Computed values

crystal, case, theory, remark, solution energy (taking up hexagonal Nd2O3 and giving off monoclinic ZrO2) [eV per Nd], change on doping in the vacuum-level step (face near the dopants minus far face) [eV]
"free-standing ZrO2 slab (parent phase: monoclinic P21/c, orientation: (001), cation layers: 6)", "2×1 cell, bare, doped with 2 Nd for Zr and 1 O vacancy per 54 Å² cell, dopants in the outermost cation layer", r2SCAN+rVV10, not checked against measurements; includes a lasting rearrangement of the host, -0.377, -1.90